Computed values

Q: What does DFT (LDA) give for the rock-salt ScN (110) surface [Fm$\bar{3}$m, no. 225] (11.1-Å-thick slab) (remark: doubtful: it includes the strain energy of another functional's geometry)?
A: The specific surface energy is 3.16 J m⁻².

Q: What does EAM (force field) give for the NiCu$_{5}$ (100) surface [C2/m, no. 12] (6.1-Å-thick slab)?
A: The specific surface energy is 1.46 J m⁻².

Task: estimate the DFT-PBE result for the NaSbSSe (11$\bar{2}$0) surface [R3m, no. 160] (10.2-Å-thick slab).
Answer: specific surface energy 0.33 J m⁻²

Q: What does DFT-PBEsol give for the TiAl$_{2}$ (010) surface [Cmmm, no. 65] (18.1-Å-thick slab)?
A: The specific surface energy is 1.74 J m⁻².

Q: What does SevenNet-0 (machine-learned potential) give for the TiMoC (11$\bar{2}$0) surface [P3m1, no. 156] (6.0-Å-thick slab)?
A: The specific surface energy is 2.59 J m⁻².

Q: What does SevenNet-0 (machine-learned potential) give for the AgPd$_{2}$AuSn$_{2}$ (10$\bar{1}$0) surface [P$\bar{3}$m1, no. 164] (8.0-Å-thick slab) (remark: doubtful: the cells may differ in a second way, such as a distortion that only some of them made, so their differences needn't come from the stated change)?
A: The specific surface energy is 0.51 J m⁻².

Q: What does rigid-ion Morse (force field) give for the ordered Zr$_{0.5}$Ti$_{0.5}$O$_{2}$ (100) surface [Pmma, no. 51] (9.7-Å-thick slab)?
A: The specific surface energy is 1.70 J m⁻².

Task: estimate the DFT (LDA) result for the β-Cu$_{2}$HgI$_{4}$ (101) surface [I$\bar{4}$2m, no. 121] (16.2-Å-thick slab).
Answer: specific surface energy 0.27 J m⁻²

Task: estimate the DFT (r2SCAN) result for the (11-20) surface of KCaCO3F [P-6m2] (7.7 Å film) (remark: doubtful: it includes the strain energy of another functional's geometry).
Answer: specific surface energy 0.55 J m⁻²

Task: estimate the DFT-PBE result for the GaSn (10$\bar{1}$0) surface [P6$_{3}$/mmc, no. 194] (7.6-Å-thick slab).
Answer: specific surface energy 0.40 J m⁻²

Q: What does revPBE give for the hcp Cu (0001) surface (10.6-Å-thick slab) (remark: doubtful: it includes the strain energy of another functional's geometry)?
A: The specific surface energy is 1.07 J m⁻².
Experimentally, Cu (Fm-3m) has a mean surface energy of 1.78 J/m².

Q: What does DFT (LDA) give for the MnP-type PtGe (001) surface (9.1-Å-thick slab) (remark: doubtful: it includes the strain energy of another functional's geometry)?
A: The specific surface energy is 1.49 J m⁻².